compound, case, method, remark, "reaction energy (to the adsorbed products, before desorption) [eV]"
unpassivated GaSb(110) surface, "etch step (*Sb)2(*SbF)GaF → the surface without it + GaF(g) (GaF leaving; once the site has reacted with 1 F2), cell area 1.58 nm²", RPBE//r2SCAN+rVV10, not checked against measurements; it's only for a move to another site, 0.48